Relaxed structures from a DFT study of the aqueous cleavage of the Si-C bond of Si(OH)2F-CH2SiH3 (a cluster model of SiC or SiCO) by F⁻ with NH4⁺; 3 further explicit waters, its parts already together

They can include metastable forms and fragments. Learned potentials proposed many of the starting structures.

The reactants' complex (1 C, 2 F, 17 H, 1 N, 5 O and 2 Si atoms, singlet), relaxed in B3LYP-D4 in a continuum of water:
28
pbc="F F F"
O -0.142 1.265 1.153
Si -1.275 0.791 0.098
O -0.738 -0.336 -0.962
F -2.442 -0.016 0.895
C -2.034 2.26 -0.712
Si -0.874 3.384 -1.669
F 1.399 -0.455 2.151
N -0.072 -2.633 2.3
O 1.684 -0.061 -1.946
O 3.08 -0.863 0.221
O -1.044 -2.995 -0.332
H 0.481 0.583 1.572
H 0.175 -0.216 -1.37
H -2.816 1.904 -1.405
H -2.538 2.872 0.057
H -1.643 4.426 -2.397
H 0.078 4.062 -0.753
H -0.087 2.609 -2.664
H 0.473 -3.43 2.644
H 0.536 -1.762 2.272
H -0.429 -2.842 1.337
H -0.866 -2.481 2.93
H -0.938 -2.062 -0.636
H 1.865 0.874 -2.124
H 3.888 -0.365 0.416
H 2.471 -0.696 0.995
H -0.454 -3.515 -0.899
H 2.261 -0.302 -1.171

The products' complex (1 C, 2 F, 17 H, 1 N, 5 O and 2 Si atoms, singlet), relaxed in B3LYP-D4 in a continuum of water:
28
pbc="F F F"
O 0.915 -2.06 -1.893
Si 1.575 -1.04 -0.724
O 1.167 -1.269 0.896
F 0.201 -0.038 -0.874
C 1.143 2.423 1.61
Si 0.316 3.169 0.11
F 2.938 -2.075 -0.551
N -1.339 -0.421 1.729
O 2.604 0.201 -1.176
O -1.76 -2.358 -2.252
O -3.135 -0.97 -0.352
H 1.45 -2.845 -2.08
H 1.749 -1.868 1.385
H 2.159 2.832 1.734
H 0.566 2.652 2.521
H 0.242 4.651 0.238
H -1.071 2.665 -0.06
H 1.078 2.876 -1.135
H -1.648 -0.906 2.577
H -1.306 0.585 1.918
H -2.017 -0.606 0.948
H -0.382 -0.754 1.454
H 2.142 1.03 -1.368
H 1.218 1.33 1.512
H -1.938 -3.309 -2.205
H -0.782 -2.27 -2.119
H -2.642 -1.467 -1.056
H -3.442 -0.159 -0.786

An intermediate (1 C, 2 F, 17 H, 1 N, 5 O and 2 Si atoms, singlet), relaxed in B3LYP-D4 in a continuum of water:
28
pbc="F F F"
O 0.028 1.546 1.069
Si 0.215 1.22 -0.582
O -0.738 0.017 -1.303
F -1.017 2.403 -0.954
C 1.509 2.114 -1.601
Si 1.586 1.551 -3.38
F 1.338 -0.042 -0.139
N -0.45 -0.554 2.872
O 1.168 -2.317 1.265
O -2.888 -1.678 1.937
O -1.287 -2.417 -0.145
H -0.608 2.258 1.235
H -1.557 0.37 -1.681
H 2.51 1.961 -1.167
H 1.305 3.197 -1.609
H 1.937 0.109 -3.48
H 2.61 2.311 -4.148
H 0.282 1.748 -4.069
H -0.259 0.284 2.274
H -1.414 -0.902 2.669
H -0.351 -0.319 3.863
H 0.225 -1.293 2.606
H -0.458 -2.609 0.34
H 1.381 -1.529 0.715
H -2.393 -1.967 1.125
H -3.54 -1.034 1.62
H -1.093 -1.559 -0.595
H 1.962 -2.872 1.264
